First-principles data

Q: What does HSE06-D3(BJ)//r2SCAN+rVV10 give for the reaction Ta-O-H* + AlMe3 → Ta-O-AlMe2* + CH4 (next cycle's ligand exchange; following O-H* + TaCl5 → O-TaCl4* + HCl and then O-TaCl4* + H2O → O-TaCl3(OH)* + HCl and then O-TaCl3(OH)* + H2O → O-TaCl2(OH)2* + HCl and then O-TaCl2(OH)2* + H2O → O-TaCl(OH)3* + HCl and then O-TaCl(OH)3* + H2O → O-Ta(OH)4* + HCl; the grafted Ta is bonded to one O and one OH of the surface) on α-cristobalite SiO2(101) with a single-silanol density of 4.9 nm⁻² (1.63 nm² cell)?
A: The calculated pre-reaction bandgap of the thin slab with surface states included is 6.96 eV, the ε_HOMO of the starting slab relative to the vacuum level is -8.42 eV, the pre-reaction slab LUMO (vs. vacuum) is -1.46 eV, the calculated band gap of the thin slab at the transition state (surface states included) is 5.27 eV, the calculated electronic gap of the thin slab model with its surface states following the reaction and release of any volatile product is 4.91 eV and the highest occupied orbital energy E_HOMO of the reacted slab (vacuum level at zero, any gaseous product desorbed) is -6.84 eV.

Task: estimate the HSE06-D3(BJ)//r2SCAN+rVV10 result for the etch step (*Ge)SiH3 + HF(g) → *GeH + SiH3F(g) (HF breaking the last Si-Ge back bond) on Ge(111), with one H on each top Ge atom (1.25 nm² cell) (remark: its k-points omit Γ, so the gap may be too wide).
Answer: calculated pre-reaction bandgap of the thin slab with surface states 1.82 eV, position of the slab's highest filled level prior to reaction, with the vacuum level set to zero -4.87 eV, E_LUMO (slab, before reaction, vs. vacuum) -3.05 eV, calculated thin-slab band gap including surface states at the transition state 1.83 eV, calculated gap between the highest occupied and lowest unoccupied levels of the thin slab, surface states included, after the step and loss of any gaseous product 1.82 eV and top of the slab's occupied states relative to vacuum at the end of the step, with any evolved gas removed -4.87 eV